DFT results

At the r²SCAN level, the coincidence interface of B20 CoSi(001) with N-terminated TiN(111) (matched at 6:15 surface cells, rotated by 0°, TiN strained by 1.5% and -2.4%) (remark: an idealized interface; the interface was relaxed in a higher electronic state) shows a nearest-neighbor Co-N distance across the interface of 1.83 angstrom, a nearest-neighbor Co-Ti distance across the interface of 2.67 angstrom, a nearest-neighbor Si-N distance across the interface of 1.73 angstrom and a nearest-neighbor Si-Ti distance across the interface of 2.82 angstrom.